| Formula | Space group | System | Theory | Remark | Defect formation enthalpy ΔH_f [eV] |
|---|---|---|---|---|---|
| wolframite indium orthotantalate | P2/c | neutral In vacancy, 24-atom simulation cell, with respect to the elemental phases | DFT (PBE) | doubtful: it includes the strain energy of another functional's geometry | 8.7 |
| LaRuSi | P4/nmm | neutral La vacancy, 24-atom cell, from the pure elements | PET-MAD-S 1.6 (machine-learned potential) | - | 2.8 |
| WMoS2Te2 | P3m1 | neutral Mo vacancy, 24-atom cell, from the pure elements | rev-vdW-DF2 | - | 3.9 |
| orthorhombic Ag5CuSn2 | Pmm2 | neutral O in an interstitial position, 32-atom simulation cell, with respect to the elemental phases | DFT (PBEsol) | - | -0.4 |
| ε-dititanium nitride | - | neutral N vacancy, Ti-rich limit, 24-atom supercell | PET-MAD-S 1.6 (machine-learned potential) | - | 0.3 |
| chalcopyrite copper aluminum sulfide | - | neutral Al antisite on the Cu site, 32-atom simulation cell, with respect to the elemental phases | SevenNet-0 (machine-learned potential) | - | 0.7 |
| monoclinic Be24HfMn | C2/m | neutral Be vacancy (site 3 of 10), 26-atom simulation cell, with respect to the elemental phases | AM05 | doubtful: it includes the strain energy of another functional's geometry | 1.5 |
| trigonal ordered Cd0.5Mg0.5S | P3m1 | neutral Mg vacancy, 36-atom simulation cell, with respect to the elemental phases | PET-OMat-S (machine-learned potential) | - | 5.6 |
| trigonal TiSiC2 | P3m1 | neutral C antisite on the Si site (site 2 of 2), 32-atom simulation cell, with respect to the elemental phases | r2SCAN meta-GGA | - | 5.1 |
| monoclinic HfWO5 | C2 | neutral O vacancy (next to 2 W), 28-atom simulation cell, with respect to the elemental phases | DFT-LDA | doubtful: it includes the strain energy of another functional's geometry | 6.5 |
| triclinic In4GaAlAs6 | P1 | neutral Al self-interstitial, 24-atom simulation cell, with respect to the elemental phases | DFT (PBE) | doubtful: it includes the strain energy of another functional's geometry | 2.4 |
| rhombohedral ordered Mg0.5Zn0.5O | R-3m | neutral Li in an interstitial position, biaxially strained by -1.6% in the (0001) plane ({111} in cubic notation), cell of 28 atoms, elemental reference states | DFT (PBE) | - | 2.9 |